[HSE06-D3(BJ)//r2SCAN+rVV10] OH-terminated wz-CoO(0001), 5.7 bridge-bonded OH per nm², a model for cobalt's native oxide, reaction C6H11O* + H2 → C6H12O + H* at a full inhibitor layer of 3-hexyne (bound by hexyne + H* → C6H11*; 2.8 per nm²), in-plane cell area 1.40 nm² (remark: r2SCAN+rVV10 missed its lab check on layers' densities and losses): Ea from the adsorbed state = 0.98 eV, ETS − E(separated reactants) = 0.92 eV, energy of the adsorbed products relative to the separated reactants = 0.86 eV, energy of the separated products relative to the separated reactants = 1.82 eV, reaction energy from the separated reactants to the separated products, with the surface annealed = 1.46 eV, desorption energy of the gaseous by-product = 0.96 eV
[optB88-vdW//r2SCAN+rVV10] amorphous HfO2 with 6.7 OH per nm², reaction O-H* + MoCp2H2 → O-MoH2(C5H5)* + CpH (MoCp2H2 = bis(cyclopentadienyl)dihydridomolybdenum), 1.19 nm² cell (remark: r2SCAN+rVV10 missed its lab check on barriers; one patch of a glass that a learned potential made): Ea from the adsorbed state = 1.90 eV, ETS − E(separated reactants) = 0.48 eV
[HSE06-D3(BJ)//r2SCAN+rVV10] hydroxylated m-ZrO₂(1̄11) with 4.5 × 10¹⁴ bridging OH/cm², reaction Ru(cymene)(chd) → Ru(cymene)* + chd (Ru(cymene)(chd) = (1,3-cyclohexadiene)(p-cymene)ruthenium), in-plane cell area 1.33 nm² (remark: r2SCAN+rVV10 missed its lab check on barriers; a higher saddle may lie on the way; a lower path may exist; an approximate top, which may be no true saddle; crowded by its periodic images; other bonds change too): Ea from the adsorbed state = 2.42 eV, ETS − E(separated reactants) = 0.94 eV
[RPBE//r2SCAN+rVV10] clean TiN(100), reaction C2H5S* → C2H4 + SH* at a full inhibitor layer of diethyl disulfide (bound by Et2S2 → 2 C2H5S*; 2.8 per nm²), in-plane cell area 1.78 nm² (remark: r2SCAN+rVV10 missed its lab check on layers' densities and losses; a lower path may exist): activation energy = 1.83 eV